DFT results

a-HfO<sub>2</sub> slab with 6.7 surface OH per nm², reaction Hf(NMe2)4 → HfC8H24N4(H)* (in which the surface's O-H bond parts, with what it took from the surface in brackets; Hf(NMe2)4 = tetrakis(dimethylamido)hafnium) at a full inhibitor layer of isopropanol (bound by iPrOH + OH* → C3H7O* + H2O; 5.0 per nm²), less one molecule per cell,, A = 1.19 nm² per cell by r2SCAN+rVV10 (remark: one patch of a glass that a learned potential made) => Bader charge of the reacting O atom at the transition state -1.34 e, Bader charge of the reacting H atom at the transition state 0.55 e, Bader charge of the reacting N atom at the transition state -1.23 e